At the r2SCAN meta-GGA level, MnPRu (No. 62) shows a surface energy for the energetically favored orientation and termination of 1.68 J m-2.
According to r2SCAN+rVV10, SrAg3As2 (P-3m1) has a density ρ of 7.33 g/cm³, an energy relative to competing phases of 102 meV/atom, an energy of cohesion of 3.31 eV/atom and a DOS at E_F of 0.62 per eV per atom.